Calculated properties

When the reaction O-H* + MoCl5 → O-MoCl4* + HCl at a full inhibitor layer of FC6H4NH2 (bound by FC6H4NH2 + OH* → C6H5NF* + H2O; 3.6 per nm²) on amorphous Al₂O₃ film surface with an areal OH density of 7.2/nm² (1.11 nm² cell) is calculated with HSE06-D3(BJ)//r2SCAN+rVV10 (remark: not checked against measurements; one patch of a glass that a learned potential made; the slab has a lower form), the ΔE_r for non-interacting reactants going to non-interacting products is -0.07 eV.
When Mo(CO)6 adsorbed on a full inhibitor layer of hexafluoroacetylacetone (enol) (bound by Hhfac → C5HO2F6* + ½ H2; 2.6 per nm²), less one molecule per cell, on bare molybdenum(110) (1.54 nm² cell) is calculated with transition-state theory on r2SCAN+rVV10 (remark: not checked against measurements; with estimated vibrations), the log10 of the desorption prefactor of the molecularly adsorbed species in s⁻¹ at 250 °C is 20.5, the log10[k_des,mol (s⁻¹)] at 150 °C is 7.0, the log10[k_des,mol (s⁻¹)] at 250 °C is 9.6 and the log10[k_des,mol (s⁻¹)] at 350 °C is 11.3.
We ran rev-vdW-DF2//r2SCAN+rVV10 on the reaction Ru(EtCp)2 → Ru(EtCp)* + EtCp* (Ru(EtCp)2 = bis(ethylcyclopentadienyl)ruthenium) at a full inhibitor layer of aniline (bound by aniline + OH* → C6H6N* + H2O; 4.9 per nm²) on hydroxyl-covered wurtzite ZnO(0001) (bridging OH coverage 5.6 nm⁻²) (1.44 nm² cell) (remark: not checked against measurements; from a constrained structure, not a true saddle; the polar slab has an unscreened field) and found that its TS energy relative to separated reactants is 8.94 eV, its E_TS − E_IS, with the adsorbed state as initial state (IS) is 9.62 eV and its change in transition-state energy due to the inhibitor (inhibited − uninhibited, most favorable site on each) is 8.16 eV.
We ran ωB97M-V//r2SCAN+rVV10 on the reaction O-[C3H9Si]* + Y(MeCp)3 → O-Y(MeCp)2* + [C3H9Si]MeCp (Y(MeCp)3 = tris(methylcyclopentadienyl)yttrium) at a full inhibitor layer of (dimethylamino)trimethylsilane (bound by SiMe3(NMe2) + H* → SiC3H9* + C2H7N; 2.5 per nm²), less one molecule per cell, on amorphous HfO₂ film surface with an areal OH density of 6.7/nm² (1.19 nm² cell) (remark: not checked against measurements; one patch of a glass that a learned potential made) and found that its reaction energy from the separated reactants to the adsorbed products is 0.23 eV and its ΔE_r for non-interacting reactants going to non-interacting products is 0.99 eV.
When the reaction MoO2Cl2 → MoO2Cl* + Cl* at a full inhibitor layer of aniline (bound by aniline + OH* → C6H6N* + H2O; 3.6 per nm²), less one molecule per cell, on (0001) surface of wurtzite CoO bearing 5.7 bridging OH groups per square nanometre, representing cobalt native oxide (1.40 nm² cell) is calculated with rev-vdW-DF2//r2SCAN+rVV10 (remark: not checked against measurements; from a constrained structure, not a true saddle; its electronic state is in doubt; the constraint may raise the top; this method nearly closes the oxide's gap), the TS energy relative to separated reactants is -1.78 eV, the E_TS − E_IS, with the adsorbed state as initial state (IS) is 0.22 eV and the change in transition-state energy due to the inhibitor (inhibited − uninhibited, most favorable site on each) is 0.29 eV.
We ran transition-state theory on rev-vdW-DF2//r2SCAN+rVV10 on the reaction Ru(tmm)(CO)3 → Ru(tmm)(CO)2* + CO* (Ru(tmm)(CO)3 = tricarbonyl(trimethylenemethane)ruthenium) at a full inhibitor layer of 1,3-dimethylimidazol-2-ylidene (bound by IMe → C5H7N2* + ½ H2; 3.4 per nm²), less one molecule per cell, on TiN(100) (clean surface) (1.78 nm² cell, gas at 10 Pa) (remark: not checked against measurements; a higher saddle may lie on the way; an unconfirmed saddle; its electronic state is in doubt; the product can fall back, so it assumes a further step that takes 1 s; with estimated vibrations) and found that its log10 of the net rate per site in s⁻¹ at 150 °C, ignoring competing reactions is -13.6, its log10 of the net rate per site in s⁻¹ at 250 °C, ignoring competing reactions is -13.3 and its log10 of the net rate per site in s⁻¹ at 350 °C, ignoring competing reactions is -13.3.
We ran RPBE//r2SCAN+rVV10 on the reaction HfCp(NMe2)3 → Hf(NMe2)3* + C5H5* (HfCp(NMe2)3 = (cyclopentadienyl)tris(dimethylamido)hafnium) on NiAl(110) (clean surface) (0.92 nm² cell) (remark: not checked against measurements) and found that its reaction energy with the products still adsorbed and the surface annealed, referenced to the separated reactants is 1.69 eV.
We ran r2SCAN+rVV10 on the reaction Al(iBu)3 → C12H26Al* + H* (by C-H scission; Al(iBu)3 = triisobutylaluminium) at a full inhibitor layer of aniline (bound by aniline → C6H6N* + ½ H2; 5.4 per nm²), less one molecule per cell, on bare Cu(111) (1.48 nm² cell) and found that its QTAIM charge of the reacting Cu atom at the transition state is -0.01 e, its QTAIM charge of the reacting C atom at the transition state is -0.20 e and its QTAIM charge of the reacting H atom at the transition state is -0.17 e.
We ran transition-state theory on ωB97M-V//r2SCAN+rVV10 on the reaction Si-H* + HfCl4 → Si-HfCl3* + HCl on Si(100)-(2×1), with one NH2 and one H on each dimer, and every NH2 on the same side of the row (1.18 nm² cell, gas at 10 Pa) (remark: r2SCAN+rVV10 missed its lab check on sticking probabilities; with estimated vibrations) and found that its log10 of the first-order rate constant for reaction of the adsorbed species, in s⁻¹, at 250 °C is -10.8.
When the reaction Ge-H* + HfCl4 → Ge-HfCl3* + HCl on Ge(100)-2×1:H, with a single H on every dimer atom (1.28 nm² cell, gas at 10 Pa) is calculated with transition-state theory on rev-vdW-DF2//r2SCAN+rVV10 (remark: this method missed its lab check on sticking probabilities; with estimated vibrations), the log10 of the net rate per site in s⁻¹ at 150 °C, ignoring competing reactions is -11.1, the log10 of the net rate per site in s⁻¹ at 250 °C, ignoring competing reactions is -8.8, the log10 of the net rate per site in s⁻¹ at 350 °C, ignoring competing reactions is -7.3 and the log10 of the net rate per site in s⁻¹ at 450 °C, ignoring competing reactions is -6.2.
When MoO2Cl2 adsorbed on a full inhibitor layer of butanethiol (bound by BuSH → C4H9S* + H*; 3.6 per nm²), less one molecule per cell, on bare Si-Co-Si-terminated CoSi₂(111) surface (1.10 nm² cell) is calculated with transition-state theory on optB88-vdW//r2SCAN+rVV10 (remark: not checked against measurements; with estimated vibrations), the Arrhenius activation energy of molecular desorption at 400 °C is 2.06 eV, the log10[k_des,mol (s⁻¹)] at 250 °C is -0.6, the log10[k_des,mol (s⁻¹)] at 400 °C is 3.9 and the log10[k_des,mol (s⁻¹)] at 550 °C is 6.7.
When the reaction Mo(cht)(CO)2* + H2 → MoH(CO)2(cht·H)* on β-Si3N4(0001) with 6.0 OH and 6.0 NH per nm², carrying the product of Mo(cht)(CO)3 → Mo(cht)(CO)2* + CO (1.50 nm² cell, gas at 10 Pa) is calculated with transition-state theory on optB88-vdW//r2SCAN+rVV10 (remark: not checked against measurements; an approximate top, which may be no true saddle; the precursor's own reaction is doubtful; the slab has a lower form; with estimated vibrations), the log10 of the first-order rate constant for reaction of the adsorbed species, in s⁻¹, at 250 °C is -2.3.
When the reaction RuCp2 → Ru(C5H5)* + C5H5* (opening one of the surface's Si-O bonds; RuCp2 = bis(cyclopentadienyl)ruthenium) on dried amorphous SiO2, with strained, exposed Si and 1.4 free OH per nm² (1.45 nm² cell) is calculated with optB88-vdW//r2SCAN+rVV10 (remark: not checked against measurements; one patch of a glass that a learned potential made; the slab has a lower form), the reaction energy from the separated reactants to the adsorbed products is -0.22 eV.
We ran transition-state theory on rev-vdW-DF2//r2SCAN+rVV10 on tris(acetylacetonato)rhodium adsorbed on a full inhibitor layer of (dimethylamino)trimethylsilane (bound by SiMe3(NMe2) → SiC5H14N* + ½ H2; 1.9 per nm²), less one molecule per cell, on bare ruthenium(0001) (1.57 nm² cell, gas at 10 Pa) (remark: not checked against measurements; with estimated vibrations) and found that its log10 of the equilibrium fractional coverage of the molecular (non-dissociated) precursor state at 250 °C, ignoring its reactions is -3.2.
When the reaction Ru(acac)2(CO)2 → Ru(acac)(CO)2* + acac* (Ru(acac)2(CO)2 = bis(acetylacetonato)dicarbonylruthenium) on amorphous TiO2 with 4.1 OH per nm² (1.46 nm² cell) is calculated with HSE06-D3(BJ)//r2SCAN+rVV10 (remark: r2SCAN+rVV10 missed its lab check on barriers; a lower, reacted state exists; one patch of a glass that a learned potential made; the saddle may be that of another motion), the E_TS − E_IS, with the adsorbed state as initial state (IS) is 0.48 eV.
We ran r2SCAN+rVV10 on H2 adsorbed on amorphous WO3 with 4.1 OH per nm² (a model of tungsten's native oxide), carrying the product of O-H* + RuCpEt(CO)2 → O-Ru(C5H5)(CO)2* + C2H6 (1.46 nm² cell) (remark: one patch of a glass that a learned potential made; the precursor's own reaction is doubtful) and found that its minimum distance between hydrogen atoms of the molecule and surface hydrogen atoms is 2.04 Å and its q_Bader of the adsorbed molecule is 0.01 e.
We ran optB88-vdW//r2SCAN+rVV10 on the reaction MoCl5 → MoCl4* + Cl* at a full inhibitor layer of butanethiol (bound by BuSH → C4H9S* + ½ H2; 5.3 per nm²), less one molecule per cell, on W(110) with a (2×1) overlayer of 0.5 ML O in threefold hollow sites (1.70 nm² cell) (remark: not checked against measurements; an unconfirmed saddle; the reference layer relaxed to a lower form) and found that its TS energy relative to separated reactants is -0.92 eV and its change in transition-state energy due to the inhibitor (inhibited − uninhibited, most favorable site on each) is 0.96 eV.
We ran r2SCAN+rVV10 on the reaction [C4H12NSi]* + Ru(tmm)(CO)3 → [C4H12NSi]Ru(tmm)(CO)2* + CO (Ru(tmm)(CO)3 = tricarbonyl(trimethylenemethane)ruthenium) at a full inhibitor layer of bis(dimethylamino)dimethylsilane (bound by SiMe2(NMe2)2 + H* → SiC4H12N* + C2H7N; 2.0 per nm²) on amorphous MoO3 with 4.1 OH per nm² (a model of molybdenum's native oxide) (1.46 nm² cell) (remark: not checked against measurements; one patch of a glass that a learned potential made) and found that its reaction energy from the separated reactants to the adsorbed products is 0.46 eV and its ΔE_r for non-interacting reactants going to non-interacting products is 0.66 eV.
When MoOF4 adsorbed on bare cubic TaN(100), distorted (1.54 nm² cell) is calculated with optB88-vdW//r2SCAN+rVV10 (remark: not checked against measurements; a structure isn't fully relaxed; its electronic state is in doubt; the ideal slab's distortion is peculiar to this cell), the non-dissociative adsorption energy (negative if bound) is -5.80 eV.
When H2 adsorbed on hydroxylated monoclinic ZrO2(-111), with 4.5 bridging OH per nm², carrying the product of O-H* + Ru(cymene)(chd) → O-Ru(cymene)(chd·H)* (1.33 nm² cell, gas at 10 Pa) is calculated with transition-state theory on ωB97M-V//r2SCAN+rVV10 (remark: not checked against measurements), the log10 of the equilibrium fractional coverage of the molecular (non-dissociated) precursor state at 250 °C, ignoring its reactions is -8.4.
We ran transition-state theory on r2SCAN+rVV10 (no better than guessing on published processes) on the initial uptake of tetrakis(tert-butoxo)hafnium with no inhibitor on bare copper (111) vs. F- and NH-terminated amorphous Si₃N₄ (4.3 F and 4.3 NH per nm²) (precursor at 10 Pa) (remark: this method missed its lab check on sticking probabilities; first steps on ideal surfaces, not a film's selectivity; one patch of a glass that a learned potential made; the slab has a lower form; this approach missed its lab check on selectivity) and found that its log10 of the uptake rate on Cu(111) over that on fluorinated Si₃N₄ at 150 °C is 2.6 and its log10 of the uptake rate on Cu(111) over that on fluorinated Si₃N₄ at 250 °C is 2.9.
When the initial uptake of dicarbonyl(methylcyclopentadienyl)(nitrosyl)molybdenum with no inhibitor on Mo native oxide (a-MoO₃ model, OH density 4.1 nm⁻²) versus a-SiO₂ (OH density 4.1 nm⁻²) (precursor at 10 Pa) is calculated with transition-state theory on HSE06-D3(BJ)//r2SCAN+rVV10 (no better than guessing on published processes) (remark: r2SCAN+rVV10 missed its lab check on sticking probabilities; first steps on ideal surfaces, not a film's selectivity; one patch of a glass that a learned potential made; the slab has a lower form; this approach missed its lab check on selectivity; uptake on oxidised Mo is rough), the log10 of the uptake rate on oxidised Mo over that on SiO₂ at 150 °C is 8.1, the log10 of the uptake rate on oxidised Mo over that on SiO₂ at 250 °C is 6.2 and the log10 of the uptake rate on oxidised Mo over that on SiO₂ at 350 °C is 5.0.
When the reaction Si-H* + Hf(MeCp)2Me(OMe) → Si-Hf(MeCp)2(OMe)* + CH4 (Hf(MeCp)2Me(OMe) = methoxo(methyl)bis(methylcyclopentadienyl)hafnium) on 4H-SiC(0001), with one H on each top Si atom (0.98 nm² cell, gas at 10 Pa) is calculated with transition-state theory on optB88-vdW//r2SCAN+rVV10 (remark: r2SCAN+rVV10 missed its lab check on sticking probabilities; a lower path may exist; on the hexagonally stacked one of this polytype's two terraces), the log10 of the net rate per site in s⁻¹ at 150 °C, ignoring competing reactions is -20.9, the log10 of the net rate per site in s⁻¹ at 250 °C, ignoring competing reactions is -17.4, the log10 of the net rate per site in s⁻¹ at 350 °C, ignoring competing reactions is -15.0 and the log10 of the net rate per site in s⁻¹ at 450 °C, ignoring competing reactions is -13.3.
We ran rev-vdW-DF2//r2SCAN+rVV10 on H2 adsorbed on amorphous InGaZnO₄ with 6.9 OH per nm² plus the O-MoOCl₃* groups left by O-H* + MoOCl₄ → O-MoOCl₃* + HCl (1.16 nm² cell) (remark: not checked against measurements; one patch of a glass that a learned potential made; the precursor's own reaction is doubtful; the reference surface relaxed to a lower form; the slab has a lower form) and found that its non-dissociative adsorption energy (negative if bound) is -0.11 eV.